Computed values

compound, symmetry, functional, result
monoclinic MgVSi2O6, "C2/c, #15", r2SCAN+U, density 3.41 g/cm³; energy above competing phases 21 meV/atom
triclinic In2SiS3, "P-1, #2", optB86b-vdW, density 3.89 g/cm³; energy above competing phases 16 meV/atom
monoclinic Zr2Tc3Si4, "C2/c, #15", r2SCAN, density 7.17 g/cm³; energy above competing phases -2 meV/atom; cohesive energy 6.24 eV/atom; states at Fermi level 0.45 per eV per atom
TbPd3Au2, Cmmm, r2SCAN, density 13.92 g/cm³; energy above competing phases 5 meV/atom; states at Fermi level 0.29 per eV per atom
tetragonal Ti5Mn4In, "P4/mmm, #123", r2SCAN, density 6.48 g/cm³; cohesive energy 4.02 eV/atom; states at Fermi level 0.61 per eV per atom
hexagonal Th2Ru12P7, "P-6, #174", r2SCAN, density 10.31 g/cm³; energy above competing phases -39 meV/atom; cohesive energy 6.13 eV/atom; states at Fermi level 0.15 per eV per atom
orthorhombic Ba4Sb4S11, "Pnnm, #58", r2SCAN+rVV10, density 4.50 g/cm³; energy above competing phases 5 meV/atom; cohesive energy 4.13 eV/atom
tetragonal Mo2O5, "I-4, #82", r2SCAN, density 4.94 g/cm³; energy above competing phases 35 meV/atom; cohesive energy 5.72 eV/atom; states at Fermi level 0.24 per eV per atom